Calculated properties

Within GGA-PBEsol, CSi₆Sn [Pm] (remark: doubtful: the cell and its end members may not have kept one structure) is found to have an enthalpy of mixing ΔH_mix from the P21/m end members SnSi₃ and CSi₃ of -226.1 meV atom⁻¹.